Task: estimate the PET-OMat-S (machine-learned potential) result for monoclinic ZnHgS₂ (space group Cm).
Answer: atomic volume 23 Å³/atom